Computed values

Formula, Symmetry, System, Functional, Remark, Result
amorphous Al2O3 between Mo(110) electrodes with 6.2 more O per nm², -, Mo atom (bonded to 1 O at 2.08 Å and 8 Mo at 2.56 to 3.20 Å; in the electrode's outer plane) in a stack, DFT (r2SCAN), "one small model of the interface; the stack has a lower, rebuilt form", Mo Bader charge (ground state) 0.19 e
low-density non-crystalline InGaZnO4 (mass density 5.53 g/cm³), -, "O atom (bonded to 1 In and 3 Zn; 3.67 Å from the defect) at interstitial H (charge -1; as a hydroxyl; nearest metals Ga at 2.3 Å, Zn at 2.4 Å, Zn at 2.7 Å, Ga at 2.8 Å and In at 2.9 Å)", DFT (r2SCAN), "not checked against measurements; a learned potential made the glass; metals trap two of the electrons, and in HSE06 such forms are almost never as stable as charge +1; without the cell's charged background, about 0.2 eV higher per unit of positive charge; with the core hole its sign may differ", "initial-state oxygen 1s core-electron binding energy minus its mean value in the film without defects 0.02 eV; ΔEB(O 1s, initial state) with respect to the same site in the defect-free cell -0.10 eV"
gas-phase reaction ZrEt(OMe)3 → Zr(OMe)3 + Et, -, -, ωB97M(2)//PBE0-D3(BJ), not checked against measurements, bond dissociation enthalpy (BDE) at 298 K 274.1 kJ/mol
"free-standing HfO2 slab (parent phase: polar orthorhombic Pca21, orientation: (101), cation layers: 4)", -, "polar axis [001], adsorbed species: OH⁻ (positive face) and H⁺ (negative face), 1 each per 36 Å²", r2SCAN+rVV10, not checked against measurements, "mean M–(μ_2-O) bond distance on the face with negative bound charge 1.98 Å; mean QTAIM charge of O coordinated by 2 cations at the negative-polarization surface -1.25 e; mean M–(μ_3-O) bond distance on the face with negative bound charge 2.12 Å; mean QTAIM charge of O coordinated by 3 cations at the negative-polarization surface -1.31 e; avg. OH–cation bond length (CN 2, negative polar face) 2.21 Å; ⟨q_Bader⟩ for OH coordinated by 2 cations on the negative polar face -0.69 e"
a-In-Zn-O (cation ratio In:Zn = 5:1), -, "In atom (bonded to 5 O and 1 H; to 5 O without the defect; 1.98 Å from the defect) at an O vacancy holding one H (charge +1; as H on metal; the missing O was bonded to 4 In; nearest metals In at 2.2 Å, In at 2.3 Å, In at 2.5 Å, In at 2.7 Å and Zn at 2.9 Å)", DFT (r2SCAN), "not checked against measurements; a learned potential made the glass; without the cell's charged background, about 0.2 eV higher per unit of positive charge; with the core hole its sign may differ", "initial-state indium 1s core-electron binding energy minus its mean value in the film without defects 0.51 eV; ΔEB(In 1s, initial state) with respect to the same site in the defect-free cell 0.49 eV"
"hydroxylated α-cristobalite SiO2(101) (4.9 OH/nm², single silanols)", -, "etch step (*NH)2(*O)SiF + HF(g) → (*NH)2SiF2 + *OH (HF breaking the Si-O back bond; NH in place of two of the site's O neighbours), computational cell spanning 1.63 nm² in the surface plane", RPBE//r2SCAN+rVV10, r2SCAN+rVV10 missed its lab check on barriers, barrier height ΔE‡ above the adsorbed pre-reaction complex 1.96 eV; TS energy relative to isolated reactants 1.59 eV; reverse barrier 1.44 eV
"hydroxylated α-Al2O3(0001), with 15.3 bridging OH per nm²", -, "band of the bend of OH bonded to two Al (the highest in wavenumber of 4 such; 6 modes per cell) at the reacting site before the step O-H* + O-MoF5* → (O)2MoF4* + HF (earlier: MoF6 binds at O-H and loses F as HF), 1.4 nm² cell", rev-vdW-DF2, such values missed their lab check in r2SCAN+rVV10, harmonic freq. (intensity-weighted avg.) 932 cm⁻¹
a C dangling bond (backed by three Si) near the interface of SiO2 on the polar faces of 4H-SiC, -, "0.8 Å into the 4H-SiC from interface 2, the C face, (000-1), of 4H-SiC against SiO2, total charge 0, reaction: C• + H2O → C-OH + H", r2SCAN + harmonic transition-state theory, "one path at one site in one model; the released atom ends up bonded, not free; an end point may not be fully relaxed; only H's modes are counted; no tunnelling; not checked against measurements", "ratio of reverse rate constants for H and D, kr(H)/kr(D), at 125 °C 4.3; ratio of reverse rate constants for H and D, kr(H)/kr(D), at 400 °C 2.3"
gas-phase reaction Al(N(CH3)2)2(MeCp) → AlH(N(CH3)2)2 + cyclo[C(CH2)CHCHCHCH], -, -, ωB97M(2)//PBE0-D3(BJ), "the same calculation in ωB97M-V missed its lab check on main-group barriers; a bond opens before this saddle, over an unknown barrier", single-step activation enthalpy at 298 K 211.9 kJ/mol
product complex of the gas-phase silylation Mo(N(CH3)2)4 + SiH4 → Mo(N(CH3)2)3(SiH3) + HN(CH3)2, -, multiplicity = 1, ωB97X-D3(BJ), -, r(H–N) for the bond made in the reaction 1.01 Å; Mayer bond order (MBO) of the H–N bond created during the reaction 0.93
aqueous cleavage of the Si-N bond of Si(NH2)3-N(SiH3)2 (a cluster model of silicon nitride) by NH2OH (by its O), -, "3 additional explicit water molecules, 1 M etchant, associative mechanism", PBE0-D3(BJ)/SMD//B3LYP-D4, this method missed its lab check, "complexation free energy at 25 °C (reactant complex minus separated reactants) 13.6 kJ/mol; Gibbs energy of activation Δ‡G for TS1 measured from the isolated reactants (formation of the Si-O bond, 25 °C) 66.3 kJ/mol; relative Gibbs energy of intermediate 1 (adduct, 25 °C, separated reactants = 0) 4.5 kJ/mol; Gibbs free energy of the second transition state (H transfer) relative to the separated reactants at 25 °C 30.3 kJ/mol; ΔG of the second intermediate vs. separated reactants (adduct, 25 °C) 29.4 kJ/mol; G_rel of the 3rd TS (Si-O bond-forming step, T = 25 °C, zero at separated reactants) 66.4 kJ/mol"
H-terminated Si0.5Ge0.5(100)-(2×1) (one H per dimer atom), -, "band of the symmetric Mo-O stretch of O bonded to Mo (one mode per cell) at the reacting site after the step Si-H* + MoO2Cl2 → Si-MoO2Cl* + HCl, cell covering 1.2 square nanometres", DFT-PBEsol, not checked against measurements; one random arrangement of the alloy; the product may have lower forms, out-of-plane IR intensity per cell 45 km/mol
Ag, Fm-3m, "Au migration by the vacancy mechanism, path: the lowest for long-range travel, on Ag's site, paired with a vacancy of Ag", DFT-PBEsol, a rival form or path lies close; this method missed its lab check, "migration energy Em at ΔV/V0 = -1.5% (hydrostatic) 0.868 eV; migration energy Em at ΔV/V0 = +1.5% (hydrostatic) 0.802 eV; Em at -2% biaxial (111) in-plane strain, most favourable orientation 0.867 eV; Em at +2% biaxial (111) in-plane strain, most favourable orientation 0.786 eV; Em under [100] uniaxial stress at -1% strain (most favourable orientation) 0.811 eV; Em under [100] uniaxial stress at +1% strain (most favourable orientation) 0.776 eV"
gas-phase reaction Al(C2H5)2(EtCp) → Al(C2H5)(EtCp) + C2H5, -, -, a collision-limit estimate on ωB97M-V//PBE0-D3(BJ) with Lindemann falloff, not checked against measurements, "upper bound on the rate constant as log10(k/s⁻¹), 300 °C, 100 Pa N2 -7.9"
hydrogen ingress at the (111) face of rhodium, -, "H coverage 10.6 nm⁻² (6 per cell), least strongly bound atom, lowest-energy adsorption site → lowest-energy subsurface site (depth ≤ 2.15 Å), others stay on the surface", rev-vdW-DF2, not checked against measurements, "Ea (overall, without ZPE) 0.83 eV; shift in activation energy due to zero-point vibrations 0.03 eV; attempt frequency at 300 °C 8.6e+12 s⁻¹"
Al on Mo's site in free-standing monolayer 2H-MoTe2, -, -, hybrid DFT (HSE06), "may be a broken-symmetry spin state; such sites, shapes and spins missed their lab check", overall spin moment when the charge is -2 1 μB
"brookite TiO2(001) (Pbca, free-standing slab, 6 cation layers)", -, "planes indexed using lattice constants 9.2, 5.4, 5.1 Å, after adsorption of 5 HF on each face of the 50 Å² cell", one-shot HSE06 on r2SCAN+rVV10 orbitals and geometries, not checked against measurements; some molecules are loosely bound and turn easily; sensitive to the arrangement of H; one-shot gaps come out too wide in this compound; the k-mesh can miss a band edge, average electron affinity (EA) of the top and bottom surfaces 4.12 eV; calculated bandgap energy (counting any surface states) 4.30 eV
argutite (germania), -, "defect pair of an As-on-Ge substitution and a F-on-O substitution, most favourable atomic arrangement for each defect charge", DD-r2SCAN, the pair may not be bound; not checked against measurements, "lowest diagonal component of the elastic dipole tensor in its principal axes, for charge state +2 and a Fermi level at the valence band edge (positive if it swells the crystal) 0.7 eV; median eigenvalue of Pij for q = +2 and EF = Ev (positive = lattice expansion) 1.1 eV; maximum eigenvalue of the elastic dipole tensor Pij for q = +2 and EF = E_VBM (positive = expansive) 7.9 eV"
a-Ga-Zn-O (cation ratio Ga:Zn = 1:5), -, "Zn atom (with a share of the trapped electrons; neighbours O at 1.95, 2.08 and 2.09 Å; nearest metal Zn at 2.49 Å; 1.3 Å from the defect) at an O vacancy (charge 0; the missing O was bonded to 1 Ga and 3 Zn; nearest metals Zn at 1.3 Å, Zn at 1.6 Å, Zn at 1.8 Å, Ga at 2.3 Å and Zn at 3.3 Å)", LAK on r2SCAN geometries, such values missed their lab check; a learned potential made the glass, QCC C_Q for Zn-67 -22.7 MHz; EFG tensor asymmetry 0.50
Mn at the Σ17 (530)/[001] STGB of body-centered cubic Mo, -, 1 solute atom per 0.87 nm², DFT (r2SCAN), only its sign was checked against measurements, "change in Griffith work of interfacial separation per solute atom (Rice-Wang, negative if embrittling), solute at the energetically preferred site on either fracture surface -0.84 eV; areal change in separation energy caused by the solute, for the most favorable site on either fracture surface -0.15 J/m2"
bixbyite In2O3, Ia-3, "interstitial Fe, charge +2, 4 unpaired electrons", DFT-PBEsol, "rough, as an atom is too loosely held to be harmonic", Fe–O stretching force constant for the 3 nearest O neighbors 8.4 eV/Å²; k_stretch(Fe–In) for the nearest In 7.6 eV/Å²
pristine W(110), -, "intact adsorbed hexafluoroacetylacetone (enol), areal coverage of 0.88 per square nanometer", r2SCAN on r2SCAN+rVV10 geometries, -, adsorbate-modified work function 5.00 eV
diamond cubic Si, Fd-3m, "interstitial Na, charge +1, no free-carrier scattering, 1e20 defects/cm³", PBEsol (partly with r2SCAN force constants) + T-matrix and Boltzmann transport, the same calculation in r2SCAN missed its lab check on dopants that give free carriers, average phonon-defect scattering rate at 1 THz due to force-constant changes only 0.026 ns⁻¹; average phonon-defect scattering rate at 1.5 THz due to force-constant changes only 0.15 ns⁻¹; average phonon-defect scattering rate at 2 THz due to force-constant changes only 0.54 ns⁻¹; average phonon-defect scattering rate at 3 THz due to force-constant changes only 12 ns⁻¹; average phonon-defect scattering rate at 4 THz due to force-constant changes only 56 ns⁻¹; average phonon-defect scattering rate at 6 THz due to force-constant changes only 140 ns⁻¹
beta-Ga2O3, C2/m, "Cr on Ga's site, charge 0, spin 3/2, on the Ga site with 6 O at a mean 2.00 Å, about Cs symmetry, nucleus: Cr with 6 O at 1.96 to 2.04 Å, part of the defect and with the most spin", hybrid DFT (HSE06), -, net spin within the atom's Voronoi cell 2.858 electrons; s-projected spin magnetization within the atom's PAW sphere 0.023 electrons; net p-electron spin within the atom's projector augmented-wave sphere 0.027 electrons; atomic d spin population ρd (PAW sphere) 2.830 electrons